DFT results

clean monoclinic ZrO₂(001) surface, etch step *OH + *OH → *O + H2O(g) (H2O forming from OH and a neighbouring OH; once the site has reacted with 2 HCl), 1.07 nm² cell by r2SCAN+rVV10 (remark: the surface is metastable, as it has a lower form) → O-H distance at the transition state (a bond that the reaction forms) 1.13 Å, scissile O–H bond length in the transition structure 1.32 angstrom, O-Zr bond length at the saddle point, shorter of two broken bonds 2.22 angstrom, O···Zr distance in the TS, longer of the two bonds that break 3.70 angstrom, lower bound for the imaginary wavenumber at the transition state 324 cm⁻¹